At the MACE-MPA-0 (machine-learned potential) level, Na2SrPbI6 in R3 shows a lowest optical phonon at the zone centre (negative if imaginary) of 31.69 cm⁻¹. According to HSE06, Co3Cu in I4/mmm has a net magnetic moment of 1.49 μB/atom. At the HSE06 level, Ge2LaNbO6 in R3 (remark: doubtful) shows a hole mass (harmonic mean over directions) of 1.835 m_e. According to HSE06, Sn3SiGe4 in Cm (+1.5% uniaxial strain along [001]) has a volume of 27.2 Å³/atom. At the BEEF-vdW level, Sr2ZnO3 in Immm shows a lowest optical phonon at the zone centre (negative if imaginary) of -75.32 cm⁻¹. According to PET-OMat-S (machine-learned potential), TaN in P63/mmc has a highest zone-centre vibration of the computed cell of 625.5 cm⁻¹. According to PBEsol, AgAlSTe in I212121 has a hole mass (harmonic mean over directions) of 0.475 m_e. At the r2SCAN+SOC level, KHgSb in P63/mmc (remark: doubtful: it includes the strain energy of another functional's geometry) shows a formation energy of -0.49 eV/atom.